Simulation summary

## cubic NiNbSi in F-43m
GGA-PBEsol results
average volume per atom: 14.7 A^3/atom

## tetragonal Tl<sub>2</sub>HgTe<sub>4</sub> in I-4
PET-OMAD-S (machine-learned potential) results
remark: without LO-TO splitting
maximum zone-center phonon frequency (no LO-TO splitting): 144 cm⁻¹

## rhombohedral Cr<sub>4</sub>CaS<sub>8</sub> in R-3m, spins antiparallel between neighbouring (10-10) planes
GGA-PBEsol results
crystal density: 3.337 g/cm³
mean distance to the closest neighbouring atom: 2.362 Å

## orthorhombic Sn<sub>2</sub>ZrSr<sub>3</sub>O<sub>9</sub> in Cmmm, (010) in-plane biaxial strain of -1%
rigid-ion Morse (force field) results
strain energy: 2.810 meV/atom
⟨σ<sub>∥</sub>⟩ (tension positive): -3.317 GPa